- Pt5In (P-62m), -1.6% biaxial strain in the (0001) plane: r²SCAN lattice constant a 4.799 angstrom, c-axis length 4.746 angstrom, volumetric mass density 19.12 g/cc, average nearest-neighbour interatomic distance 2.751 angstrom, shortest bond length from Pt to its first coordination sphere 2.730 angstrom, d_max from Pt to its first coordination shell 2.889 angstrom
- YTi2N3 (I4/mmm), at 3 GPa: HSE06 average volume per atom 11.0 Å3/atom